Computed values

rMS-RPBEl predicts that a (110)-cut slab of Pt1 Sc1 Sn1 (roughly 9 Å in thickness, outermost Pt sites occupied by Pd) has a WF of 3.64 eV.

GGA-PBEsol predicts that a neutral La antisite on the Ti site in La1 Rh2 Ti2 (space group #139) (25-atom supercell, referenced to the pure elements) has a defect formation energy of 1.41 eV.

r²SCAN predicts that a (100)-oriented surface of Al1 Ba1 Ga3 (space group #107) (t_film = 13.6 Å) has a surface energy γ of 0.77 J/m².

BLYP predicts that a Bi-for-Te substitution (site 4 of 4) in Pb7 S1 Se2 Te4 (space group #1) (1 in every 8 substituted) (remark: doubtful: it includes the strain energy of another functional's geometry) has an energy of substitution of 1.70 eV.

PET-OMAD-S (machine-learned potential) predicts that a neutral Se antisite on the Sn site (next to 4 Se and 2 Te) in Se3 Sn3 Te1 (space group #11) (28-atom supercell, referenced to the pure elements) has a defect formation energy of 0.91 eV.

GGA-PBEsol predicts that a (10-11)-oriented surface of Ge6 Mn6 Y1 (space group #191) (t_film = 11.6 Å) has an electronic DOS in a window of about ±0.2 eV centered on the Fermi energy of 0.574 states/eV per atom, a spin polarisation in the vicinity of the Fermi level of 4.89 % and a max. atomic spin moment m_s of 2.974 μB.

PET-MAD-S 1.6 (machine-learned potential) predicts that a (110)-oriented surface of Ag2 Cu1 In4 (space group #12) (t_film = 12.2 Å) has a surface energy γ of 0.82 J/m².

TM predicts that a neutral Ga vacancy (next to 3 Al and 9 Ga) in AgGa3Al (space group P63mc) (40-atom cell) has an electronic DOS in a window of about ±0.4 eV centered on the Fermi energy of 0.355 states/eV per atom.

DFT-LDA gives B2 VRu an electronic DOS in a window of about ±0.4 eV centered on the Fermi energy of 1.695 states/eV per atom.

GGA-PBEsol predicts that a (100)-oriented surface of Ge1 Mn1 Pr1 (space group #129) (t_film = 8.0 Å) has a WF of 2.91 eV.

GGA-PBEsol predicts that a (100) film of HfNb2Si2 (about 10 Å thick (on the ordered crystal's own axes), with Ti for the outermost Nb) has an electronic DOS in a window of about ±0.2 eV centered on the Fermi energy of 0.756 states/eV per atom, a spin polarisation in the vicinity of the Fermi level of -3.05 % and a max. atomic spin moment m_s of 0.217 μB.

HSE predicts that a (10-10)-oriented surface of As1 Hf1 Mo1 (space group #189) (t_film = 6.1 Å) has a WF of 3.95 eV.

r2SCAN+rVV10 gives a Te-for-As substitution in a sheet of As1 P3 (1 in every 12 substituted) a total magnetic moment per cell of 1 μB and a max. atomic spin moment m_s of 0.331 μB.

GGA-PBEsol gives a (110)-cut slab of Cu1 La1 Rh1 Y1 (roughly 10 Å in thickness, outermost La sites occupied by Pr) a total magnetic moment per atom of 0.33 μ_B/atom.

DFT-LDA gives Al1 Pt3 (space group #140) an electronic DOS in a window of about ±0.4 eV centered on the Fermi energy of 0.506 states/eV per atom.

MN12-SX predicts that Rb2Sb2SSe3 (space group P1) has a calculated largest gap near E_F of 1.897 eV and a calculated E_LUMO − E_HOMO of 1.897 eV.

SevenNet-0 (machine-learned potential) gives Fe2 Se3 (space group #167) a mean atomic volume of 16.9 Å^3/atom.

HSE gives H substituting for O (site 4 of 8) in SiO2 (space group C2/m) (1 in 24) an a-axis length of 10.40 Å, a lattice parameter b of 15.33 Å, a lattice constant c of 8.874 Å, an average bond length at the dopant site (2 nearest neighbors) of 1.747 Å and a relative change in mean atomic volume of 0.383 %.

SCAN+rVV10 gives a neutral S monovacancy (next to 6 Ti) in ordered Zr0.5Ti1.5CS (space group #156) (32-atom supercell, referenced to the pure elements) (remark: doubtful: it includes the strain energy of another functional's geometry) a defect formation energy of 4.18 eV.

GGA-PBEsol predicts that Ag5 Au1 Y6 (space group #10) (remark: doubtful: it relaxed to a cell whose proportions differ from the given one's by over 8%) has an elastic-constant Debye temperature T_D of 237.6 K.

GGA-PBEsol predicts that a Sb-for-Cd substitution (site 1 of 3) in Cd3 Ge1 In2 O8 (space group #1) (1 in every 6 substituted) (remark: doubtful) has an energy of substitution of 0.35 eV.

r2SCAN+SOC gives a (11-20)-oriented surface of Au1 Bi1 Mg2 Pd4 (space group #166) (t_film = 9.1 Å) (remark: doubtful: it includes the strain energy of another functional's geometry) a surface energy γ of 0.90 J/m².

OFR2 predicts that a neutral Sn monovacancy (next to 3 Au and 1 Cu) in Au4 Cu1 In1 Sn6 (space group #1) (24-atom supercell, referenced to the pure elements) (remark: doubtful: it includes the strain energy of another functional's geometry) has a defect formation energy of 0.53 eV.

vdW-DF3-opt2 predicts that a neutral As antisite on the In site (site 3 of 4) in ordered In0.8Al0.2P0.4As0.6 (space group #44) (30-atom supercell, referenced to the pure elements) (remark: doubtful: it includes the strain energy of another functional's geometry) has a defect formation energy of 1.70 eV.

HSE predicts that B1 P2 Ru3 Sc3 (space group #189) has an electronic DOS in a window of about ±0.2 eV centered on the Fermi energy of 0.156 states/eV per atom.

r²SCAN predicts that a Ga-for-Sn substitution in a sheet of Se1 Sn1 (1 in every 18 substituted) (remark: doubtful) has a total magnetic moment per cell of 1 μB.

DFT-LDA predicts that Fe3 Mn1 (space group #123) has an electronic DOS in a window of about ±0.2 eV centered on the Fermi energy of 1.175 states/eV per atom, an average band velocity magnitude at E_F of 2.321 10⁵ m/s, a spin polarisation in the vicinity of the Fermi level of 40.10 % and a max. atomic spin moment m_s of 2.204 μB.

r²SCAN predicts that the (111) surface of Rb2ZrBr6 (space group Fm-3m) (18.4 Å film) has a conduction band minimum below the vacuum level of 3.47 eV.

HSE predicts that the (11-20) surface of Cr2InCl6 (space group P-31m) (9.3 Å film) has a conduction band minimum below the vacuum level of 6.34 eV.

HSE gives a neutral Y monovacancy (14-fold site) in Ir1 Mg3 Y4 (space group #123) (32-atom supercell, referenced to the pure elements) (remark: doubtful: it includes the strain energy of another functional's geometry) a defect formation energy of 1.74 eV.

HSE predicts that a neutral La monovacancy (site 2 of 2) in La6 N1 S2 Se3 (space group #12) (36-atom supercell, referenced to the pure elements) (remark: doubtful: it includes the strain energy of another functional's geometry) has a defect formation energy of 2.48 eV.

optB88-vdW gives a (100) film of In8Al (about 10 Å thick, with Cd for the outermost In) an electronic DOS in a window of about ±0.2 eV centered on the Fermi energy of 0.372 states/eV per atom.